Simulation summary

Q: What does DFT (PBEsol) give for Ca₂SnS₃ [P3̄m1, No. 164]?
A: The θ_D from elastic constants is 374.4 K.

Q: What does SG4 give for Cu₂InBSe₄ [I4̄, No. 82]?
A: The θ_D from elastic constants is 275.5 K.